At the B3LYP-D4/C-PCM level, the second intermediate in the aqueous cleavage of the Si-H bond of Si(OH)2F-H by OH⁻ (3 further explicit waters, etchant at 1 mol/L, associative path; at this point: with the bond broken and a new group on the center) shows a Si-H distance (bond to the leaving group) of 4.141 Å. According to r2SCAN, nitrogen substituting for oxygen in amorphous InGaZnO4 (O site with d(O–Zn) = 1.91 Å and d(O–In) = 2.16, 2.16, 2.29 Å in the defect-free cell) (remark: a learned potential made the glass; not checked against measurements, and a related check on crystals missed; a single hole may be bound too weakly; one site in one model) has a transition level below conduction band (+1/0) of 1.26 eV, a transition level below conduction band (0/-1) of 0.72 eV, a transition level above valence band (+1/0) of 0.13 eV and a transition level above valence band (0/-1) of 0.67 eV. According to r2SCAN+rVV10, one silicon atom on suspended graphene containing a single carbon vacancy (translocation transition state) has a net spin moment of 0.00 μB. According to r2SCAN with HSE06 band edges, Ga on Pb's site in tetragonal PbTiO3 (P4mm) (remark: a further charge may be stable; this method missed its lab check) has a highest stable charge of 1 e and a lowest stable charge of -1 e.